First-principles data

At the MACE-MPA-0 (machine-learned potential) level, a neutral Pb vacancy in Pb2Ti4O9F2 (C2/m) (34-atom cell, from the pure elements) shows a formation enthalpy of 3.79 eV.